DFT results

r2SCAN predicts that a Zn atom (bonded to 4 O; 2.07 Å from the defect) at an O vacancy (charge +2; the missing O was bonded to 1 Ga and 3 Zn; nearest metals Zn at 2.1 Å, Zn at 2.1 Å, Ga at 2.1 Å, Zn at 2.3 Å and Ga at 3.1 Å) in non-crystalline InGaZnO4 (remark: not checked against measurements; a learned potential made the glass; without the cell's charged background, about 0.2 eV higher per unit of positive charge; with the core hole its sign may differ) has a Zn 1s binding energy shift in the initial-state approximation, relative to the Zn mean in the pristine film of -0.24 eV and an initial-state contribution to the Zn 1s binding energy shift, referenced to the same atom with no defect present of 0.17 eV.